Simulation summary

DFT-LDA run on WMoTe2Se2, sheet (remark: doubtful: it includes the strain energy of another functional's geometry) finished: enthalpy of mixing from the two-dimensional end members WMoSe4 and WMoTe4 of the same structure type = 8.133 meV/atom